DFT results

Formula	Space group	System	Functional	Remark	Result
TaNbMo6	P4/mmm	-	mBEEF	-	density of electronic states g(E) within roughly 0.4 eV on either side of the Fermi level 0.516 states/eV per atom
Hf₄Co₇Ge₃Si₃	R3m	neutral vacant hafnium site (Va_Hf) (12-fold site), periodic cell with 34 atoms	hybrid DFT (HSE06)	-	density of electronic states g(E) within roughly 0.4 eV on either side of the Fermi level 0.256 states/eV per atom
HfNb2Si2C5	Cm	V substituting for Nb (site 1 of 2), 1 in 6	DFT-PBEsol	-	density of electronic states g(E) within roughly 0.4 eV on either side of the Fermi level 0.362 states/eV per atom
damiaoite (PtIn₂)	-	rhodium at the indium position (Rh_In), 1 out of 16	vdW-DF3-opt2	doubtful	density of electronic states g(E) within roughly 0.4 eV on either side of the Fermi level 0.366 states/eV per atom
Hf₂Co₆B	P4/mmm	-	hybrid DFT (HSE06)	-	density of electronic states g(E) within roughly 0.4 eV on either side of the Fermi level 0.195 states/eV per atom; spin polarization near E_F -22.79 %; highest spin magnetic moment among all atomic sites 1.445 μB
Y₄GeBiSe₂	P2/m	tin at the bismuth position (Sn_Bi), 1 out of 4	HISS	-	density of electronic states g(E) within roughly 0.4 eV on either side of the Fermi level 0.201 states/eV per atom
Ga₆Al₂N₅P₃	Cm	-	hybrid DFT (HSE06)	-	density of electronic states g(E) within roughly 0.4 eV on either side of the Fermi level 0.019 states/eV per atom
TiNbMo2Al12	I4/mmm	-	rev-vdW-DF2	-	density of electronic states g(E) within roughly 0.4 eV on either side of the Fermi level 0.385 states/eV per atom